First-principles data

An O atom (bonded to 2 In and 1 Ga; 1.64 Å from the defect) at interstitial H (charge -1; as a hydroxyl; nearest metals Ga at 2.5 Å, Ga at 2.6 Å, Zn at 2.6 Å, In at 2.7 Å and Ga at 2.8 Å) in InGaZnO₄ (amorphous, quench rate = 270 K/ps) was studied in HSE06 on r2SCAN geometries (remark: such values missed their lab check; a learned potential made the glass; it may ionize in a larger cell; metals trap two of the electrons, and in HSE06 such forms are almost never as stable as charge +1; includes a lasting rearrangement of the glass), where its quadrupole coupling C_Q of ¹⁷O equals -3.60 MHz. An O atom (bonded to 1 In, 1 Ga and 1 Zn at 1.84 to 2.13 Å) in amorphous phase of In-Ga-Zn-O with 1:1:4 cation stoichiometry (pristine structure from quench run 4) was studied in HSE06 on r2SCAN geometries (remark: such values missed their lab check; a learned potential made the glass), where its quadrupole coupling C_Q of ¹⁷O equals 5.45 MHz. Within HSE06 on r2SCAN geometries, an O atom (bonded to 3 Ga; 3.61 Å from the defect) at an O vacancy holding one H (charge -1; as H on metal; the missing O was bonded to 3 Ga; nearest metals Ga at 1.9 Å, Ga at 2.0 Å, Ga at 2.6 Å, Ga at 3.2 Å and Ga at 3.4 Å) in amorphous ternary oxide containing indium and gallium in a mole ratio of 1 to 5 (remark: such values missed their lab check; a learned potential made the glass; metals trap two of the electrons, and in HSE06 such forms are almost never as stable as charge +1) is found to have a quadrupole coupling C_Q of ¹⁷O of 4.39 MHz.